{"compound": "CaPb3W4O16", "space_group": "P-4", "method": "r²SCAN", "atomic volume [Å3/atom]": 14.6}